TiSiO4 [Cmmm] by GGA-PBEsol -> atomic volume 9 Å³ per atom